According to DFT-PBEsol, Ga2AsCl [Pmn21] (remark: doubtful) has a conduction-band effective mass of 0.43 mₑ.